| formula | symmetry | case | method | binding energy of one added H atom [eV] | volume that one added H atom takes up [Å³] | change of the cell's net moment with one H atom added [μB] |
|---|---|---|---|---|---|---|
| Hf5Si3 | P63/mcm, #193 | interstitial H atom (H_i) | DFT-r2SCAN | 0.31 | -0.1 | 0.00 |